Simulation summary

Formula & System & Theory & Remark & TS energy vs. gas-phase reactant [eV] \\
\hline
CH3OH* → CH2OH* + H* on Ru(0001) precovered with 2.9 PF3/nm² & in-plane cell area 1.02 nm² & optB88-vdW//rev-vdW-DF2 & the same calculation in rev-vdW-DF2 missed its lab check on clean surfaces' barriers; any barrier to entering the layer is left out & -0.17 \\
Mo((CH3)3CN)2(N(CH3)2)2* → Mo((CH3)3CN)(N(CH3)2)2* + (CH3)3CN* on Mo(110) with 4.6 CO/nm² preadsorbed & in-plane cell area 1.75 nm² & r²SCAN+rVV10//rev-vdW-DF2 & the same calculation in rev-vdW-DF2 missed its lab check on clean surfaces' barriers; any barrier to entering the layer is left out & -4.46 \\